Relaxed structures from a DFT study of the reaction O-SnMe3* + NH3 → O-SnMe2(NH2)* + CH4 (co-reactant's ligand exchange; following O-H* + SnMe4 → O-SnMe3* + CH4; the grafted Sn is bonded to one O of the surface) on α-cristobalite SiO2(101) with 4.9 single silanols per nm²

They can include metastable forms, forms that only their symmetry keeps from distorting, and reference structures, such as a clean host or a free molecule. Many lattices were held, and may come from another functional. Learned potentials proposed many of the starting structures, and made any amorphous part.

A slab (3 C, 27 H, 1 N, 64 O, 32 Si and 1 Sn atoms), relaxed in r2SCAN+rVV10 with the first 40 atoms held:
128
Lattice="12.8567 0 0 -2.0524 12.6918 0 0 0 27.5" pbc="T T F"
H 7.08 2.814 6
H 3.353 5.987 6
H -0.375 9.16 6
H 8.755 12.333 6
H 1.73 0.184 6.474
H 10.859 3.357 6.474
H 7.132 6.53 6.474
H 3.405 9.703 6.474
O 5.86 1.102 7.332
O 2.133 4.275 7.332
O 11.262 7.448 7.332
O 7.535 10.621 7.332
Si 6.589 2.542 7.355
Si 2.862 5.715 7.355
Si -0.866 8.888 7.355
Si 8.264 12.061 7.355
Si 2.254 0.295 7.843
O 9.267 0.518 7.773
Si 11.383 3.467 7.843
O 5.539 3.691 7.773
Si 7.656 6.64 7.843
O 1.812 6.864 7.773
Si 3.929 9.813 7.843
O 10.941 10.037 7.773
O 0 2.816 7.898
O 9.129 5.989 7.898
O 5.402 9.162 7.898
O 1.675 12.335 7.898
Si 5.232 0.017 8.345
O 2.383 1.84 8.29
Si 1.505 3.19 8.345
O 11.512 5.013 8.29
Si 10.634 6.363 8.345
O 7.785 8.186 8.29
Si 6.907 9.536 8.345
O 4.058 11.358 8.29
O 7.806 2.577 8.414
O 4.078 5.75 8.414
O 0.351 8.923 8.414
O 9.481 12.096 8.414
Si 9.107 1.72 8.85
Si 5.381 4.895 8.85
Si 10.775 11.238 8.849
O 10.41 2.676 8.867
O 6.683 5.85 8.866
Si 1.649 8.065 8.857
O 2.955 9.018 8.865
O -0.774 12.19 8.867
O 1.543 3.827 9.823
O 10.672 7.005 9.824
O 6.955 10.179 9.82
O 5.214 0.618 9.854
O 8.916 1.144 10.346
O 10.52 10.664 10.334
O 5.208 4.328 10.355
O 1.455 7.485 10.354
O 0.154 2.093 11.227
O 9.248 5.304 11.22
O 5.48 8.502 11.197
Si 4.613 0.345 11.336
Si 0.89 3.535 11.262
Si 10.019 6.729 11.267
Si 6.279 9.911 11.252
O 1.777 11.627 11.327
O -0.173 4.7 11.608
O 8.984 7.913 11.624
O 5.265 11.116 11.588
O 3.606 1.556 11.743
Si 11.07 10.807 11.849
Si 9.43 1.336 11.869
Si 5.71 4.555 11.878
Si 1.935 7.662 11.893
O -0.332 10.139 11.954
O 10.906 0.717 12.068
O 7.173 3.927 12.131
O 3.424 7.061 12.097
Si 12.453 1.057 12.349
O 9.552 2.898 12.267
O 5.826 6.118 12.266
Si 4.957 7.478 12.345
O 2.023 9.202 12.345
O -1.639 12.362 12.282
O 5.813 0.383 12.426
O 2.059 3.585 12.379
Si 8.726 4.28 12.369
O 11.184 6.733 12.391
O 7.429 9.904 12.387
Si 1.163 10.584 12.43
Si -0.372 5.839 12.745
O 8.397 0.553 12.83
Si 3.401 2.771 12.779
O 4.653 3.789 12.836
O 0.923 6.801 12.827
Si 8.751 9.05 12.755
O 10.022 10.046 12.826
Si 5.094 12.223 12.76
O -0.21 1.756 13.818
O 8.957 4.971 13.83
O 5.146 8.2 13.801
O 1.23 11.252 13.864
H 6.05 8.194 14.148
H -0.437 4.187 14.246
H 9.871 4.948 14.154
O -0.718 5.108 14.164
O 8.402 8.352 14.185
H 4.871 10.516 14.175
O 4.958 11.479 14.2
H 0.623 1.549 14.259
O 3.163 2.152 14.279
H 8.794 7.489 14.361
H -0.091 8.342 14.625
H -1.46 9.452 14.862
H 3.233 2.795 14.991
H 4.272 0.59 15.195
C -0.544 9.062 15.31
H 3.463 12.235 15.384
Sn 0.855 10.664 15.776
N 2.609 12.579 15.82
H 3.174 9.305 15.861
H -1.282 12.275 16.094
H -0.803 8.539 16.236
H 4.916 0.339 16.692
C 2.508 9.618 16.67
C -0.394 12.144 16.717
H 2.17 0.407 16.836
H 2.149 8.723 17.181
H 3.066 10.246 17.365
H -0.724 11.79 17.696

A slab (3 C, 27 H, 1 N, 64 O, 32 Si and 1 Sn atoms), relaxed in r2SCAN+rVV10 with the first 40 atoms held:
128
Lattice="12.8567 0 0 -2.0524 12.6918 0 0 0 27.5" pbc="T T F"
H 7.08 2.814 6
H 3.353 5.987 6
H -0.375 9.16 6
H 8.755 12.333 6
H 1.73 0.184 6.474
H 10.859 3.357 6.474
H 7.132 6.53 6.474
H 3.405 9.703 6.474
O 5.86 1.102 7.332
O 2.133 4.275 7.332
O 11.262 7.448 7.332
O 7.535 10.621 7.332
Si 6.589 2.542 7.355
Si 2.862 5.715 7.355
Si -0.866 8.888 7.355
Si 8.264 12.061 7.355
Si 2.254 0.295 7.843
O 9.267 0.518 7.773
Si 11.383 3.467 7.843
O 5.539 3.691 7.773
Si 7.656 6.64 7.843
O 1.812 6.864 7.773
Si 3.929 9.813 7.843
O 10.941 10.037 7.773
O 0 2.816 7.898
O 9.129 5.989 7.898
O 5.402 9.162 7.898
O 1.675 12.335 7.898
Si 5.232 0.017 8.345
O 2.383 1.84 8.29
Si 1.505 3.19 8.345
O 11.512 5.013 8.29
Si 10.634 6.363 8.345
O 7.785 8.186 8.29
Si 6.907 9.536 8.345
O 4.058 11.358 8.29
O 7.806 2.577 8.414
O 4.078 5.75 8.414
O 0.351 8.923 8.414
O 9.481 12.096 8.414
Si 9.108 1.722 8.846
O 10.408 2.679 8.866
Si 5.375 4.89 8.861
O 6.68 5.844 8.867
Si 1.65 8.068 8.862
O 2.959 9.015 8.865
Si 10.777 11.238 8.852
O -0.774 12.19 8.867
O 5.285 0.645 9.826
O 1.54 3.838 9.819
O 10.654 6.997 9.827
O 6.919 10.159 9.832
O 8.929 1.143 10.343
O 10.536 10.679 10.348
O 5.176 4.319 10.366
O 1.442 7.546 10.379
O 0.074 2.152 11.193
O 9.137 5.363 11.23
O 1.768 11.637 11.197
Si 4.583 0.37 11.25
Si 0.871 3.566 11.255
Si 9.966 6.758 11.26
O 5.495 8.47 11.27
Si 6.258 9.901 11.276
O 3.559 1.579 11.548
O -0.148 4.775 11.591
O 8.971 7.983 11.594
O 5.226 11.103 11.607
Si 9.395 1.383 11.873
Si 5.61 4.487 11.919
Si 1.885 7.749 11.929
Si 11.045 10.872 11.874
O -0.345 10.242 12.044
O 10.86 0.779 12.159
O 9.498 2.952 12.241
O 7.102 3.915 12.177
O 3.359 7.131 12.158
O 5.684 6.046 12.342
O -1.689 12.435 12.278
O 5.739 0.388 12.398
Si 12.417 1.14 12.359
O 2.021 3.549 12.39
Si 8.649 4.317 12.374
O 11.115 6.734 12.397
Si 4.91 7.463 12.411
O 1.991 9.293 12.385
O 7.419 9.954 12.4
Si 1.172 10.699 12.398
Si -0.404 5.887 12.741
Si 5.045 12.254 12.727
O 8.32 0.616 12.805
Si 3.306 2.624 12.77
O 0.84 6.913 12.848
Si 8.741 9.093 12.754
O 10.007 10.093 12.848
O 4.607 3.621 12.86
O -0.177 1.869 13.799
O 8.892 4.989 13.843
O 1.319 11.478 13.775
O 5.117 8.173 13.867
O 2.984 1.842 14.125
H 0.752 1.851 14.085
H 9.814 4.978 14.144
O -0.749 5.133 14.148
H -0.436 4.222 14.233
H 6.033 8.23 14.177
O 8.397 8.353 14.165
O 4.933 11.605 14.217
H 8.727 7.453 14.282
H 4.655 10.681 14.266
H 5.586 2.02 14.436
Sn 3.427 0.137 15.245
H 6.238 0.716 15.223
N 5.481 1.397 15.234
H -1.319 12.575 15.421
C 1.473 0.242 16.139
H 5.566 1.959 16.076
H 3.533 11.466 16.317
H 1.224 1.264 16.425
H 3.294 2.992 16.638
C 2.506 11.623 16.642
H 1.993 10.661 16.706
H -0.597 12.294 17.023
H 2.501 12.092 17.629
C 3.487 2.867 17.705
H 3.945 1.895 17.901
H 4.15 3.658 18.053
H 2.544 2.92 18.247

A slab (3 C, 27 H, 1 N, 64 O, 32 Si and 1 Sn atoms), relaxed in r2SCAN+rVV10 with the first 40 atoms held:
128
Lattice="12.8567 0 0 -2.0524 12.6918 0 0 0 27.5" pbc="T T F"
H 7.08 2.814 6
H 3.353 5.987 6
H -0.375 9.16 6
H 8.755 12.333 6
H 1.73 0.184 6.474
H 10.859 3.357 6.474
H 7.132 6.53 6.474
H 3.405 9.703 6.474
O 5.86 1.102 7.332
O 2.133 4.275 7.332
O 11.262 7.448 7.332
O 7.535 10.621 7.332
Si 6.589 2.542 7.355
Si 2.862 5.715 7.355
Si -0.866 8.888 7.355
Si 8.264 12.061 7.355
Si 2.254 0.295 7.843
O 9.267 0.518 7.773
Si 11.383 3.467 7.843
O 5.539 3.691 7.773
Si 7.656 6.64 7.843
O 1.812 6.864 7.773
Si 3.929 9.813 7.843
O 10.941 10.037 7.773
O 0 2.816 7.898
O 9.129 5.989 7.898
O 5.402 9.162 7.898
O 1.675 12.335 7.898
Si 5.232 0.017 8.345
O 2.383 1.84 8.29
Si 1.505 3.19 8.345
O 11.512 5.013 8.29
Si 10.634 6.363 8.345
O 7.785 8.186 8.29
Si 6.907 9.536 8.345
O 4.058 11.358 8.29
O 7.806 2.577 8.414
O 4.078 5.75 8.414
O 0.351 8.923 8.414
O 9.481 12.096 8.414
Si 9.109 1.722 8.846
O 10.408 2.68 8.866
Si 5.376 4.89 8.86
O 6.681 5.845 8.867
Si 1.651 8.07 8.863
O 2.96 9.016 8.865
Si 10.776 11.238 8.851
O -0.774 12.189 8.868
O 5.294 0.629 9.832
O 1.529 3.837 9.821
O 10.654 6.998 9.827
O 6.916 10.16 9.833
O 8.935 1.144 10.344
O 10.517 10.671 10.341
O 5.177 4.323 10.366
O 1.449 7.556 10.385
O 0.057 2.157 11.202
O 9.131 5.368 11.225
O 1.747 11.651 11.221
Si 4.575 0.376 11.251
Si 0.861 3.568 11.259
Si 9.96 6.761 11.257
O 5.477 8.481 11.27
Si 6.247 9.909 11.274
O 3.563 1.603 11.509
O -0.15 4.782 11.604
O 8.962 7.984 11.589
O 5.222 11.117 11.605
Si 9.39 1.389 11.876
Si 5.607 4.494 11.92
Si 1.879 7.769 11.938
Si 11.028 10.864 11.866
O -0.365 10.226 12.024
O 10.85 0.782 12.182
O 9.495 2.959 12.238
O 7.098 3.928 12.186
O 3.35 7.151 12.188
O 5.673 6.055 12.34
O -1.701 12.428 12.259
O 5.719 0.393 12.413
Si 12.412 1.135 12.365
O 2.015 3.545 12.388
Si 8.647 4.325 12.373
O 11.104 6.738 12.4
Si 4.906 7.475 12.418
O 1.978 9.312 12.4
O 7.404 9.951 12.404
Si 1.138 10.707 12.411
Si -0.411 5.9 12.747
Si 5.033 12.265 12.729
O 8.303 0.632 12.803
Si 3.307 2.623 12.751
O 0.829 6.93 12.848
Si 8.728 9.09 12.751
O 9.992 10.093 12.848
O 4.602 3.627 12.857
O -0.161 1.841 13.811
O 8.902 5.001 13.839
O 1.217 11.482 13.794
O 5.143 8.183 13.871
H 0.777 1.839 14.07
O 2.998 1.808 14.087
H 9.824 4.98 14.139
O -0.757 5.163 14.162
H 6.066 8.231 14.163
O 8.387 8.342 14.16
O 4.918 11.606 14.215
H -0.379 4.285 14.298
H 8.715 7.44 14.266
H 4.732 10.659 14.252
H 2.762 5.468 14.416
H 5.533 2.042 14.519
Sn 3.427 0.139 15.262
H 6.211 0.747 15.302
N 5.444 1.418 15.319
C 2.642 5.14 15.448
H 2.476 4.061 15.467
H 0.744 0.118 15.645
H 1.788 5.654 15.89
H 3.544 5.381 16.012
H 5.535 1.983 16.159
H 3.456 11.267 16.175
C 1.563 0.454 16.285
H 1.421 1.513 16.507
C 2.501 11.565 16.605
H 1.892 10.68 16.798
H -0.501 12.57 17.212
H 2.672 12.091 17.548

A slab (3 C, 27 H, 1 N, 64 O, 32 Si and 1 Sn atoms), relaxed in r2SCAN+rVV10 with the first 40 atoms held:
128
Lattice="12.8567 0 0 -2.0524 12.6918 0 0 0 27.5" pbc="T T F"
H 7.08 2.814 6
H 3.353 5.987 6
H -0.375 9.16 6
H 8.755 12.333 6
H 1.73 0.184 6.474
H 10.859 3.357 6.474
H 7.132 6.53 6.474
H 3.405 9.703 6.474
O 5.86 1.102 7.332
O 2.133 4.275 7.332
O 11.262 7.448 7.332
O 7.535 10.621 7.332
Si 6.589 2.542 7.355
Si 2.862 5.715 7.355
Si -0.866 8.888 7.355
Si 8.264 12.061 7.355
Si 2.254 0.295 7.843
O 9.267 0.518 7.773
Si 11.383 3.467 7.843
O 5.539 3.691 7.773
Si 7.656 6.64 7.843
O 1.812 6.864 7.773
Si 3.929 9.813 7.843
O 10.941 10.037 7.773
O 0 2.816 7.898
O 9.129 5.989 7.898
O 5.402 9.162 7.898
O 1.675 12.335 7.898
Si 5.232 0.017 8.345
O 2.383 1.84 8.29
Si 1.505 3.19 8.345
O 11.512 5.013 8.29
Si 10.634 6.363 8.345
O 7.785 8.186 8.29
Si 6.907 9.536 8.345
O 4.058 11.358 8.29
O 7.806 2.577 8.414
O 4.078 5.75 8.414
O 0.351 8.923 8.414
O 9.481 12.096 8.414
Si 10.773 11.235 8.846
Si 9.109 1.72 8.854
O 10.409 2.679 8.866
Si 5.379 4.893 8.855
O 6.682 5.849 8.866
Si 1.65 8.067 8.855
O 2.956 9.019 8.867
O -0.775 12.186 8.869
O 5.244 0.639 9.838
O 1.521 3.825 9.827
O 10.671 7.008 9.821
O 6.941 10.176 9.826
O 10.495 10.635 10.318
O 8.948 1.147 10.358
O 5.198 4.331 10.36
O 1.46 7.506 10.361
O 9.231 5.309 11.212
O 5.496 8.493 11.225
Si 4.592 0.386 11.297
O 0.118 2.123 11.257
Si 0.878 3.555 11.279
Si 10 6.734 11.254
Si 6.282 9.911 11.266
O 1.762 11.659 11.259
O -0.16 4.747 11.63
O 8.959 7.918 11.598
O 5.259 11.107 11.62
O 3.593 1.602 11.657
Si 11.053 10.799 11.826
Si 9.429 1.35 11.894
Si 5.675 4.527 11.897
Si 1.931 7.705 11.899
O -0.338 10.14 11.913
O 7.155 3.93 12.14
O 3.41 7.1 12.134
O 10.897 0.738 12.163
O -1.656 12.356 12.222
O 9.532 2.914 12.287
O 5.785 6.093 12.297
O 2.032 9.256 12.335
O 5.776 0.399 12.407
Si 12.463 1.063 12.382
O 2.042 3.595 12.395
Si 8.704 4.295 12.369
O 11.155 6.756 12.388
Si 4.955 7.473 12.369
O 7.44 9.919 12.399
Si 1.148 10.621 12.355
Si 8.754 9.042 12.747
O 8.366 0.568 12.83
Si 3.361 2.736 12.801
O 4.64 3.735 12.849
Si -0.382 5.895 12.752
O 0.896 6.882 12.839
O 10.038 10.022 12.831
Si 5.057 12.247 12.754
O 8.942 5.013 13.82
O 5.166 8.195 13.825
O 1.145 11.328 13.776
O -0.118 1.687 13.861
H 0.817 1.738 14.121
H 9.857 4.975 14.14
O 3.002 2.102 14.235
O -0.756 5.227 14.192
H 8.698 7.382 14.239
H 6.077 8.178 14.157
O 8.422 8.306 14.166
H 4.945 10.587 14.235
O 4.836 11.546 14.212
H -0.253 4.459 14.486
H 3.664 1.523 14.743
H 3.065 9.205 15.164
H 5.554 0.405 15.374
N 4.598 0.521 15.702
Sn 1.588 11.384 15.695
H 1.544 3.448 15.809
C 2.801 9.677 16.111
H -0.758 12.574 16.174
H -0.08 2.927 16.341
H -0.941 10.829 16.453
H 4.65 0.943 16.625
C 0.807 3.502 16.611
H 3.709 9.987 16.627
C -0.3 11.694 16.63
H 2.253 8.965 16.729
H 0.531 4.54 16.8
H 1.244 3.08 17.517
H -0.195 11.85 17.705

A slab (3 C, 27 H, 1 N, 64 O, 32 Si and 1 Sn atoms), relaxed in r2SCAN+rVV10 with the first 40 atoms held:
128
Lattice="12.8567 0 0 -2.0524 12.6918 0 0 0 27.5" pbc="T T F"
H 7.08 2.814 6
H 3.353 5.987 6
H -0.375 9.16 6
H 8.755 12.333 6
H 1.73 0.184 6.474
H 10.859 3.357 6.474
H 7.132 6.53 6.474
H 3.405 9.703 6.474
O 5.86 1.102 7.332
O 2.133 4.275 7.332
O 11.262 7.448 7.332
O 7.535 10.621 7.332
Si 6.589 2.542 7.355
Si 2.862 5.715 7.355
Si -0.866 8.888 7.355
Si 8.264 12.061 7.355
Si 2.254 0.295 7.843
O 9.267 0.518 7.773
Si 11.383 3.467 7.843
O 5.539 3.691 7.773
Si 7.656 6.64 7.843
O 1.812 6.864 7.773
Si 3.929 9.813 7.843
O 10.941 10.037 7.773
O 0 2.816 7.898
O 9.129 5.989 7.898
O 5.402 9.162 7.898
O 1.675 12.335 7.898
Si 5.232 0.017 8.345
O 2.383 1.84 8.29
Si 1.505 3.19 8.345
O 11.512 5.013 8.29
Si 10.634 6.363 8.345
O 7.785 8.186 8.29
Si 6.907 9.536 8.345
O 4.058 11.358 8.29
O 7.806 2.577 8.414
O 4.078 5.75 8.414
O 0.351 8.923 8.414
O 9.481 12.096 8.414
Si 10.775 11.238 8.847
Si 9.109 1.72 8.854
O 10.408 2.679 8.865
Si 5.378 4.893 8.855
O 6.682 5.848 8.865
Si 1.65 8.065 8.853
O 2.955 9.019 8.867
O -0.773 12.187 8.868
O 5.233 0.632 9.842
O 1.527 3.843 9.815
O 10.673 7.007 9.823
O 6.942 10.173 9.825
O 1.45 7.484 10.348
O 10.513 10.658 10.33
O 8.952 1.151 10.361
O 5.194 4.334 10.363
O 0.138 2.123 11.233
O 9.215 5.326 11.214
O 5.479 8.508 11.232
Si 4.602 0.409 11.315
Si 0.876 3.567 11.257
Si 9.999 6.743 11.257
Si 6.276 9.919 11.266
O 1.763 11.686 11.325
O -0.183 4.743 11.595
O 8.972 7.939 11.597
O 5.264 11.13 11.603
O 3.609 1.635 11.664
Si 11.057 10.825 11.842
Si 9.436 1.365 11.895
Si 5.67 4.542 11.899
Si 1.924 7.686 11.883
O -0.336 10.164 11.955
O 7.146 3.932 12.143
O 3.403 7.079 12.11
O 10.911 0.769 12.165
O 9.53 2.931 12.282
O 5.791 6.109 12.288
O 2.026 9.238 12.299
O -1.65 12.378 12.258
O 5.804 0.426 12.408
Si 12.476 1.093 12.383
O 2.039 3.633 12.369
Si 8.694 4.307 12.368
O 11.152 6.75 12.394
Si 4.939 7.478 12.368
O 7.434 9.923 12.397
Si 1.166 10.617 12.395
Si -0.387 5.872 12.739
Si 8.754 9.057 12.749
O 8.384 0.579 12.838
Si 3.346 2.772 12.798
O 0.888 6.864 12.825
O 10.029 10.051 12.833
Si 5.076 12.254 12.754
O 4.634 3.763 12.862
O -0.099 1.766 13.843
O 8.92 5.022 13.823
O 5.113 8.194 13.829
O 1.235 11.242 13.86
H 0.832 1.77 14.128
O 2.963 2.144 14.23
H 9.83 4.984 14.154
O -0.729 5.155 14.165
H 8.705 7.398 14.245
H 6.017 8.21 14.175
O 8.437 8.324 14.171
H -0.699 8.668 14.159
H 4.776 10.586 14.205
O 4.892 11.545 14.208
H -0.361 4.274 14.307
H 3.706 1.681 14.745
H 5.298 0.142 15.09
H 5.828 1.674 15.18
C -0.698 8.868 15.231
N 5.068 1.061 15.463
H 11.139 9.103 15.54
Sn 0.599 10.529 15.633
H -0.347 7.978 15.757
H 2.922 9.191 15.932
H -1.293 12.435 15.861
H 2.322 0.423 16.356
C -0.385 12.247 16.438
H 5.107 1.001 16.475
C 2.462 9.975 16.537
H 3.138 10.831 16.575
H 2.31 9.596 17.549
H -0.657 12.092 17.484

A slab (3 C, 27 H, 1 N, 64 O, 32 Si and 1 Sn atoms), relaxed in r2SCAN+rVV10 with the first 40 atoms held:
128
Lattice="12.8567 0 0 -2.0524 12.6918 0 0 0 27.5" pbc="T T F"
H 7.08 2.814 6
H 3.353 5.987 6
H -0.375 9.16 6
H 8.755 12.333 6
H 1.73 0.184 6.474
H 10.859 3.357 6.474
H 7.132 6.53 6.474
H 3.405 9.703 6.474
O 5.86 1.102 7.332
O 2.133 4.275 7.332
O 11.262 7.448 7.332
O 7.535 10.621 7.332
Si 6.589 2.542 7.355
Si 2.862 5.715 7.355
Si -0.866 8.888 7.355
Si 8.264 12.061 7.355
Si 2.254 0.295 7.843
O 9.267 0.518 7.773
Si 11.383 3.467 7.843
O 5.539 3.691 7.773
Si 7.656 6.64 7.843
O 1.812 6.864 7.773
Si 3.929 9.813 7.843
O 10.941 10.037 7.773
O 0 2.816 7.898
O 9.129 5.989 7.898
O 5.402 9.162 7.898
O 1.675 12.335 7.898
Si 5.232 0.017 8.345
O 2.383 1.84 8.29
Si 1.505 3.19 8.345
O 11.512 5.013 8.29
Si 10.634 6.363 8.345
O 7.785 8.186 8.29
Si 6.907 9.536 8.345
O 4.058 11.358 8.29
O 7.806 2.577 8.414
O 4.078 5.75 8.414
O 0.351 8.923 8.414
O 9.481 12.096 8.414
Si 10.777 11.238 8.849
Si 9.109 1.72 8.854
O 10.408 2.679 8.865
Si 5.379 4.894 8.853
O 6.682 5.849 8.865
Si 1.65 8.065 8.851
O 2.954 9.02 8.866
O -0.774 12.19 8.867
O 5.22 0.624 9.844
O 1.525 3.84 9.818
O 10.669 7.009 9.821
O 6.931 10.181 9.823
O 1.456 7.476 10.343
O 10.539 10.653 10.334
O 8.948 1.153 10.36
O 5.2 4.331 10.359
O 0.112 2.143 11.238
O 9.188 5.345 11.21
Si 9.98 6.758 11.249
O 5.438 8.537 11.221
Si 4.584 0.432 11.321
Si 0.862 3.58 11.259
Si 6.251 9.939 11.259
O 1.722 11.725 11.37
O 3.608 1.678 11.646
O -0.187 4.77 11.585
O 8.954 7.959 11.575
O 5.25 11.159 11.599
Si 9.426 1.38 11.893
Si 5.665 4.563 11.894
Si 1.919 7.699 11.878
Si 11.053 10.833 11.858
O -0.345 10.176 12.03
O 3.392 7.084 12.136
O 10.895 0.778 12.172
O 7.133 3.944 12.166
O 9.524 2.95 12.265
O 5.794 6.135 12.255
O 2.034 9.257 12.263
O -1.664 12.393 12.252
O 5.791 0.456 12.405
Si 12.46 1.105 12.385
O 2.014 3.639 12.385
Si 8.685 4.322 12.368
O 11.127 6.764 12.394
Si 4.931 7.496 12.361
O 7.404 9.93 12.394
Si 1.168 10.625 12.433
Si -0.403 5.897 12.728
Si 8.729 9.068 12.735
O 8.366 0.61 12.84
Si 3.34 2.799 12.798
O 0.864 6.899 12.819
O 9.997 10.066 12.824
Si 5.061 12.282 12.752
O 4.616 3.807 12.86
O -0.116 1.774 13.846
O 8.926 5.031 13.823
O 5.135 8.203 13.822
O 1.293 11.194 13.918
H 0.809 1.758 14.143
H 9.84 4.996 14.144
H 6.048 8.227 14.146
O 8.408 8.319 14.148
O 3.008 2.153 14.233
O -0.741 5.183 14.156
H 8.681 7.395 14.221
H 4.76 10.621 14.208
O 4.884 11.578 14.21
H -0.346 4.316 14.317
H 3.823 1.812 14.736
H 5.988 2.015 14.828
H 5.579 0.464 15.129
H 1.572 7.737 15.146
H -1.484 9.223 15.054
N 5.33 1.428 15.336
H 3.063 8.692 15.265
H -1.698 10.945 15.41
C 2.082 8.517 15.712
C -1.198 10.03 15.73
Sn 0.922 10.315 15.693
H 5.495 1.581 16.325
H 2.218 8.181 16.742
H -1.527 9.781 16.741
H 3.29 0.087 16.759
C 1.601 11.8 17.076
H 2.691 11.811 17.114
H 1.217 11.584 18.075

A slab (3 C, 27 H, 1 N, 64 O, 32 Si and 1 Sn atoms), relaxed in r2SCAN+rVV10 with the first 40 atoms held:
128
Lattice="12.8567 0 0 -2.0524 12.6918 0 0 0 27.5" pbc="T T F"
H 7.08 2.814 6
H 3.353 5.987 6
H -0.375 9.16 6
H 8.755 12.333 6
H 1.73 0.184 6.474
H 10.859 3.357 6.474
H 7.132 6.53 6.474
H 3.405 9.703 6.474
O 5.86 1.102 7.332
O 2.133 4.275 7.332
O 11.262 7.448 7.332
O 7.535 10.621 7.332
Si 6.589 2.542 7.355
Si 2.862 5.715 7.355
Si -0.866 8.888 7.355
Si 8.264 12.061 7.355
Si 2.254 0.295 7.843
O 9.267 0.518 7.773
Si 11.383 3.467 7.843
O 5.539 3.691 7.773
Si 7.656 6.64 7.843
O 1.812 6.864 7.773
Si 3.929 9.813 7.843
O 10.941 10.037 7.773
O 0 2.816 7.898
O 9.129 5.989 7.898
O 5.402 9.162 7.898
O 1.675 12.335 7.898
Si 5.232 0.017 8.345
O 2.383 1.84 8.29
Si 1.505 3.19 8.345
O 11.512 5.013 8.29
Si 10.634 6.363 8.345
O 7.785 8.186 8.29
Si 6.907 9.536 8.345
O 4.058 11.358 8.29
O 7.806 2.577 8.414
O 4.078 5.75 8.414
O 0.351 8.923 8.414
O 9.481 12.096 8.414
Si 9.106 1.72 8.85
Si 10.775 11.238 8.848
O 10.408 2.676 8.865
Si 5.377 4.891 8.859
O 6.681 5.846 8.866
Si 1.651 8.07 8.863
O 2.96 9.016 8.865
O -0.773 12.188 8.867
O 5.291 0.619 9.837
O 1.534 3.821 9.83
O 10.657 6.999 9.826
O 6.929 10.169 9.826
O 8.917 1.146 10.347
O 10.51 10.67 10.334
O 5.179 4.329 10.365
O 1.449 7.556 10.385
O 0.077 2.13 11.219
O 9.178 5.332 11.222
O 5.483 8.478 11.231
O 1.76 11.636 11.248
Si 4.607 0.351 11.27
Si 0.865 3.547 11.267
Si 9.976 6.742 11.259
Si 6.254 9.906 11.261
O 3.586 1.578 11.538
O -0.154 4.751 11.612
O 8.96 7.949 11.6
O 5.226 11.107 11.592
Si 9.386 1.361 11.881
Si 5.63 4.512 11.913
Si 1.891 7.744 11.937
Si 11.031 10.847 11.855
O -0.36 10.205 11.987
O 10.855 0.747 12.135
O 7.114 3.93 12.159
O 3.372 7.146 12.163
O 9.497 2.927 12.265
O 5.709 6.072 12.33
O -1.686 12.406 12.27
O 5.747 0.373 12.425
Si 12.406 1.102 12.366
O 2.02 3.529 12.403
Si 8.665 4.305 12.375
O 11.133 6.738 12.391
Si 4.925 7.482 12.392
O 1.967 9.281 12.433
O 7.406 9.93 12.394
Si 1.132 10.682 12.417
Si 3.347 2.653 12.722
Si 8.727 9.069 12.748
O 8.329 0.579 12.816
O 4.595 3.679 12.845
Si -0.402 5.877 12.751
O 0.861 6.88 12.846
O 9.99 10.074 12.829
Si 5.045 12.228 12.75
O -0.217 1.803 13.825
O 8.906 5.004 13.831
O 5.155 8.216 13.835
O 1.199 11.497 13.798
H 3.143 0.84 13.989
O 3.057 1.811 14.095
H 0.691 1.759 14.156
H 9.818 4.97 14.157
O -0.753 5.145 14.167
H 6.065 8.208 14.168
O 8.385 8.346 14.168
H 4.854 10.538 14.201
O 4.916 11.503 14.201
H -0.43 4.243 14.283
H 8.742 7.461 14.309
H -0.169 8.563 14.439
H -1.468 9.684 14.896
C -0.529 9.233 15.22
H 3.12 9.199 15.396
H 3.54 12.406 15.378
H 4.517 0.936 15.608
Sn 0.946 10.749 15.71
N 4.796 0.016 15.938
H -0.721 8.639 16.119
H 1.868 0.427 16.333
C 2.664 9.608 16.302
H 3.406 10.196 16.843
H 5.124 0.129 16.892
H 2.339 8.768 16.919
C -0.11 12.188 16.899
H -1.113 11.826 17.13
H 0.428 12.395 17.826
